Simulation summary

- TaW5Mo6 in Immm, (001) surface, 20.1 Å film: HSE06 theoretical band gap 0.0 eV